amorphous InGaZnO<sub>4</sub> cooled from the melt at 270 K/ps, Ga atom (bonded to 5 O; 3.61 Å from the defect) at an O vacancy (charge +2; the missing O was bonded to 1 Ga and 2 Zn; nearest metals Zn at 2.2 Å, Zn at 2.4 Å, Ga at 2.5 Å, Ga at 2.7 Å and Ga at 2.7 Å) / LAK on r2SCAN geometries (remark: such values missed their lab check; a learned potential made the glass; includes a lasting rearrangement of the glass) / ⁷¹Ga quadrupole coupling C_Q (eQV_zz/h) 22.1 MHz